Simulation summary

| Formula | System | Functional | Remark | Result |
|---|---|---|---|---|
| amorphous Ga-Zn oxide (Ga:Zn = 1:5) | Zn atom (bonded to 4 O; 3.45 Å from the defect) at interstitial H (charge +1; as a hydroxyl; nearest metals Zn at 2.4 Å, Zn at 2.5 Å, Zn at 2.5 Å, Zn at 2.6 Å and Zn at 2.6 Å) | LAK on r2SCAN geometries | such values missed their lab check; a learned potential made the glass | nuclear quadrupole coupling constant C_Q of ⁶⁷Zn 30.6 MHz |
| amorphous Ga-Zn oxide (Ga:Zn = 1:2) | Zn atom (bonded to 3 O; to 4 O without the defect; 2.66 Å from the defect) at an O vacancy holding one H (charge +1; as H on metal; the missing O was bonded to 4 Zn; nearest metals Zn at 1.7 Å, Zn at 2.0 Å, Zn at 2.2 Å, Zn at 2.7 Å and Zn at 3.2 Å) | HSE06 on r2SCAN geometries | such values missed their lab check; a learned potential made the glass | nuclear quadrupole coupling constant C_Q of ⁶⁷Zn 42.6 MHz |
| a-In-Zn-O (cation ratio In:Zn = 1:5) | Zn atom (with a share of the trapped electrons; neighbours O at 1.85 and 2.10 Å; nearest metal Zn at 2.42 Å; 3.02 Å from the defect) at interstitial H (charge -1; as a hydroxyl; nearest metals Zn at 2.4 Å, Zn at 2.4 Å, In at 2.6 Å, Zn at 2.7 Å and In at 2.9 Å) | HSE06 on r2SCAN geometries | such values missed their lab check; a learned potential made the glass; it may ionize in a larger cell; metals trap two of the electrons, and in HSE06 such forms are almost never as stable as charge +1; the sign means little, as η is near 1 | nuclear quadrupole coupling constant C_Q of ⁶⁷Zn -43.9 MHz; EFG tensor asymmetry 0.96 |
| a-In-Zn-O (cation ratio In:Zn = 1:2) | Zn atom (bonded to 4 O; 4.00 Å from the defect) at interstitial H (charge -1; as a hydroxyl; nearest metals Zn at 2.2 Å, Zn at 2.5 Å, Zn at 2.6 Å, In at 2.8 Å and In at 2.9 Å) | LAK on r2SCAN geometries | such values missed their lab check; a learned potential made the glass; it may ionize in a larger cell; metals trap two of the electrons, and in HSE06 such forms are almost never as stable as charge +1; the sign means little, as η is near 1 | nuclear quadrupole coupling constant C_Q of ⁶⁷Zn 19.9 MHz |
| a-Ga-Zn-O (cation ratio Ga:Zn = 1:1) | Zn atom (bonded to 4 O; to 5 O without the defect; 2.48 Å from the defect) at interstitial H (charge +1; as a hydroxyl; nearest metals Zn at 2.5 Å, Ga at 2.5 Å, Zn at 2.5 Å, Zn at 2.6 Å and Ga at 2.8 Å) | HSE06 on r2SCAN geometries | such values missed their lab check; a learned potential made the glass; includes a lasting rearrangement of the glass | nuclear quadrupole coupling constant C_Q of ⁶⁷Zn -18.7 MHz |